{"formula": "BeZn2CdS4", "sg": "P-42m", "case": "on the lattice of BeZn2CdSe4", "xc": "PBEsol", "min. optical phonon freq. at Γ (imag. as negative) [1/cm]": 75.53, "relative permittivity εr (electronic contribution, averaged over directions)": 6.074, "directionally averaged long-wavelength refractive index": 2.465, "birefringence (ne − no)": -0.016}
{"formula": "beta1-Cu3Al", "sg": "Fm-3m", "xc": "HSE06", "remark": "doubtful: it includes the strain energy of another functional's geometry", "formation enthalpy [eV per atom]": -0.18, "experiment": "Cu3Al (phase not stated): formation enthalpy -16.8 kcal/mol (298 K)"}
{"formula": "CuBiO4", "sg": "I-4", "xc": "PBEsol", "remark": "doubtful: the gap is so narrow that the bands may be inverted", "harmonic mean of the directional hole effective masses [m₀]": 3.631}
{"formula": "antiperovskite Sc3InN", "xc": "HSE06", "formation enthalpy [eV per atom]": -1.23}
{"formula": "Hf2TiZrN4", "sg": "P2/m", "xc": "r²SCAN+SOC", "electronic DOS in a window of about ±0.2 eV centered on the Fermi energy [states/eV per atom]": 0.358}
{"formula": "HfTiNbAu", "sg": "P4mm", "xc": "SevenNet-l3i5 (machine-learned potential)", "remark": "doubtful: it relaxed to a cell whose proportions differ from the given one's by over 8%", "arithmetic mean of the Voigt and Reuss shear moduli [GPa]": 24.09, "Young's modulus (Voigt–Reuss–Hill average) [GPa]": 68.35, "elastic constant C11 [GPa]": 167.6, "elastic constant C12 [GPa]": 123.7, "elastic constant C13 [GPa]": 134.0, "elastic constant C33 [GPa]": 142.9}
{"formula": "LaYInGa", "sg": "P4mm", "xc": "PBEsol", "V/N [A^3/atom]": 25.5}
{"formula": "SnPb3STeSe2", "sg": "Pmm2", "case": "uniaxial strain ε = +2% along [100]", "xc": "r2SCAN", "remark": "doubtful: the cell may not be fully relaxed", "computed minimum direct band gap [eV]": 0.404}
{"formula": "CdIn2SiAs2P2", "sg": "Fmm2", "xc": "r2SCAN", "formation enthalpy [eV per atom]": -0.31}
{"formula": "Pb3MgSeTe3", "sg": "Amm2", "xc": "PET-OMAD-S (machine-learned potential)", "V/N [A^3/atom]": 30.7}
{"formula": "In5GaAlAsSb6", "sg": "Cm", "xc": "PET-MAD-S 1.6 (machine-learned potential)", "vL (polycrystal) [km/s]": 3.758, "polycrystalline transverse sound velocity [km/s]": 2.063, "elastic Debye temperature θD [K]": 215.4}
{"formula": "β-mercury sulfide", "sg": "F-43m", "xc": "r2SCAN", "a-axis length [Å]": 5.938, "mass density [g/cm3]": 7.380, "mean nearest-neighbour distance [Å]": 2.571, "mean nearest-neighbour (NN) distance of mercury for a coordination number of 4 [Å]": 2.571, "experiment": "a = 5.851 Å (β, single crystal), density 7.7 g/cm³ (black, cubic, 298 K)"}